Formula & Symmetry & Case & Theory & Remark & Result & expt. \\
\hline
ordered Hf$_{0.5}$Ti$_{0.5}$Te$_{2}$ & Imma, orthorhombic & substitutional Nb on the Hf site, 1 in 4 & DFT (r2SCAN) & - & unit-cell parameter a 7.947 angstrom; cell parameter along the b axis 7.997 angstrom; c 11.23 angstrom; average bond length at the dopant site (6 nearest neighbors) 2.822 angstrom; relative change in volume per atom -1.880 % & - \\
HfNb$_{2}$MoC$_{4}$(010) & C2/m, monoclinic & 4.7 Å film & BEEF-vdW & - & calculated E$_{g}$ 0.00 eV & - \\
Ca$_{2}$Ir$_{2}$Ga(100) & Immm, orthorhombic & 8.0 Å film & DFT (r2SCAN) & - & average nearest-neighbour interatomic distance 2.619 angstrom; slab thickness d between the centres of the outermost atoms 6.302 angstrom; minimum nearest-neighbour distance 2.412 angstrom & - \\
Pt4Ag & - & (101) film, about 10 Å thick ({531} on the underlying cubic axes), with Rh for the outermost Pt & hybrid DFT (HSE06) & doubtful & largest atomic spin magnetic moment 1.443 μB & - \\
KNa$_{2}$Cu$_{3}$P$_{2}$ & R-3m, rhombohedral & substitutional Pd on the Cu site, 1 in 12 & DFT (r2SCAN) & - & substitution energy E$_{sub}$ -0.11 eV & - \\
Pt3Ag7 & Pmm2 & (110) surface, 6.9 Å film & DFT (r2SCAN) & - & average nearest-neighbour interatomic distance 2.771 angstrom; slab thickness d between the centres of the outermost atoms 4.934 angstrom; minimum nearest-neighbour distance 2.649 angstrom & - \\
MgCdSTe & I2$_{1}$2$_{1}$2$_{1}$, orthorhombic & neutral S-site vacancy, 32-atom cell & DFT (r2SCAN) & - & mean outward relaxation of the nearest neighbours around the defect 0.495 angstrom; greatest distance moved by any host atom 1.789 angstrom & - \\
MgNiIn & Pnma & (100) surface, 8.5 Å film & hybrid DFT (HSE06) & doubtful: it includes the strain energy of another functional's geometry & surface formation energy 1.15 J m-2 & - \\
NbAuSe$_{2}$(10-10) & P6$_{3}$/mmc, hexagonal & 8.9 Å film & DFT (r2SCAN) & - & surface formation energy 0.80 J m-2 & - \\
In$_{2}$GaAlP$_{4}$ & Pc, monoclinic & - & PBE0 & - & calculated maximum bandgap in the neighbourhood of the Fermi energy 2.644 eV; calculated electronic gap between occupied and empty levels 2.644 eV & Al0.25Ga0.25In0.5P (alloy, F-43m): band gap 2.25 eV (disordered alloy, at direct-indirect crossover composition) \\
Ga6SbAs5 & P31m & Cd substituting for Ga (site 2 of 3), 1 in 18 & PET-OMat-S (machine-learned potential) & - & substitution energy E$_{sub}$ 0.58 eV & - \\
Li$_{2}$FeBr$_{4}$ & Cmmm, orthorhombic & substitutional Cr on the Fe site, 1 in 4 & HISS & - & total spin moment per cell 16 μB; largest atomic spin magnetic moment 3.740 μB & - \\